Simulation summary

Compound & Symmetry & Method & Wavenumber of the highest-lying longitudinal polar phonon [1/cm] \\
\hline
BaCaZnSe$_3$ & Cmcm, #63 & r²SCAN and r²SCAN+rVV10 & 260 \\